Computed values

Crystal; Case; Functional; Remark; Result
H transfer to the surface (SiH3CH3* → SiH2CH3* + H*) on the Si-terminated Mo3Si(110) slab with a preadsorbed F layer of 17.7 atoms nm⁻²; slab area 1.35 × 10⁻¹⁴ cm² per cell; rev-vdW-DF2; "the surface itself rearranges; the layer rearranges into a higher form than its reference, and a lower one may exist"; "length of the breaking Si-H bond in the transition state 2.36 Å; imaginary frequency of the transition state (magnitude, rigid slab) 349 cm^-1; Bader charge on the adsorbate in the transition state (net) -0.09 e; ΔE_ZPE‡ for the forward reaction -0.03 eV"
H transfer to the surface (SiH3Cl* → SiH2Cl* + H*) on the Si-terminated NbSi2(10-12) slab with a preadsorbed Br layer of 6.5 atoms nm⁻²; slab area 1.53 × 10⁻¹⁴ cm² per cell; rev-vdW-DF2; "the surface itself rearranges; the layer rearranges into a higher form than its reference, and a lower one may exist; getting through the layer probably has a higher barrier"; "length of the breaking Si-H bond in the transition state 2.00 Å; imaginary frequency of the transition state (magnitude, rigid slab) 138 cm^-1; Bader charge on the adsorbate in the transition state (net) -0.64 e; ΔE_ZPE‡ for the forward reaction -0.09 eV"
the reaction SiH3Cl* → SiH2Cl* + H* on Si-terminated CoSi2(111) precovered with 4.0 (Cp) per nm²; 1.49 nm² cell; rev-vdW-DF2; "the layer has a lower arrangement that the search missed; the saddle has no imaginary mode on a rigid slab; the surface itself rearranges; the layer rearranges into a lower form than its reference; DFT didn't follow the whole path; the saddle is mainly another motion than the bond's breaking"; "length of the breaking Si-H bond in the transition state 1.91 Å; Bader charge on the adsorbate in the transition state (net) -0.48 e; ΔE_ZPE‡ for the forward reaction -0.01 eV"
SiH4* dissociation into SiH3* and H* on the Si-terminated (112) surface of tetragonal WSi2 with 6.4 preadsorbed Br atoms per nm²; slab area 1.24 × 10⁻¹⁴ cm² per cell; rev-vdW-DF2; "the layer has a lower arrangement that the search missed; the surface itself rearranges"; "length of the breaking Si-H bond in the transition state 1.57 Å; imaginary frequency of the transition state (magnitude, rigid slab) 34 cm^-1; Bader charge on the adsorbate in the transition state (net) 0.01 e; ΔE_ZPE‡ for the forward reaction -0.01 eV"
Si2H6* dissociation to SiH3SiH2* and H* on NiSi(010) with mixed Ni/Si termination (indexed with b < a < c); -; rev-vdW-DF2; further bonds break past the saddle; "length of the breaking Si-H bond in the transition state 2.28 Å; imaginary frequency of the transition state (magnitude, rigid slab) 528 cm^-1; Bader charge on the adsorbate in the transition state (net) 0.17 e; ΔE_ZPE‡ for the forward reaction -0.08 eV"
reaction SiH3Cl* → SiH2Cl* + H* on Si-terminated IrSi(011) (axes b < a < c) precovered with 10.2 F per nm²; slab area 1.57 × 10⁻¹⁴ cm² per cell; rev-vdW-DF2; "the layer has a lower arrangement that the search missed; the saddle has no imaginary mode on a rigid slab; the surface itself rearranges; counts from the reactant's rearranged layer; the top may be too high, as its layer is in a higher form than the reactant's; the search may have missed a lower arrangement of the layer; may include a further rebuilding of the surface; DFT didn't follow the whole path"; "length of the breaking Si-H bond in the transition state 1.61 Å; Bader charge on the adsorbate in the transition state (net) 0.26 e; ΔE_ZPE‡ for the forward reaction 0.00 eV"
the reaction SiH4* + Br* → SiH3* + HBr* on Si-terminated tetragonal MoSi2(112) precovered with 6.5 Br per nm²; 1.24 nm² cell; rev-vdW-DF2; "the layer has a lower arrangement that the search missed; the surface itself rearranges; the layer rearranges into a higher form than its reference, and a lower one may exist"; "length of the breaking Si-H bond in the transition state 1.74 Å; H···Br distance in the TS geometry (bond making) 1.81 Å; imaginary frequency of the transition state (magnitude, rigid slab) 558 cm^-1; Bader charge on the adsorbate in the transition state (net) -0.25 e; ΔE_ZPE‡ for the forward reaction -0.09 eV"
reaction Si3H8* → SiH3SiHSiH3* + H* on Si-terminated PtSi(011) (axes b < a < c) precovered with 5.1 F per nm²; slab area 1.58 × 10⁻¹⁴ cm² per cell; rev-vdW-DF2; -; "length of the breaking Si-H bond in the transition state 2.00 Å; imaginary frequency of the transition state (magnitude, rigid slab) 285 cm^-1; Bader charge on the adsorbate in the transition state (net) 0.40 e; ΔE_ZPE‡ for the forward reaction -0.04 eV"
H transfer to the surface (SiH3N(CH3)2* → SiH2N(CH3)2* + H*) on the Si-terminated TaSi2(10-12) slab with a preadsorbed Ta layer of 17.7 atoms nm⁻²; slab area 1.53 × 10⁻¹⁴ cm² per cell; rev-vdW-DF2; the layer has a lower arrangement that the search missed; "length of the breaking Si-H bond in the transition state 2.09 Å; imaginary frequency of the transition state (magnitude, rigid slab) 393 cm^-1; Bader charge on the adsorbate in the transition state (net) -1.08 e; ΔE_ZPE‡ for the forward reaction -0.06 eV"
the reaction cyclo[C(CH3)(SiH)CHCHCHCH]* → cyclo[C(CH3)(Si)CHCHCHCH]* + H* on Si-terminated HfSi(210) (axes b < c < a); -; rev-vdW-DF2; -; "length of the breaking Si-H bond in the transition state 2.21 Å; imaginary frequency of the transition state (magnitude, rigid slab) 617 cm^-1; Bader charge on the adsorbate in the transition state (net) -0.79 e; ΔE_ZPE‡ for the forward reaction -0.08 eV"